| Formula | Symmetry | Method | Cell volume per atom [Å3/atom] |
|---|---|---|---|
| HfSiW | Pnma | r²SCAN | 16.4 |
| AlSb₃Zr₅ | P6₃/mcm | r²SCAN | 21.2 |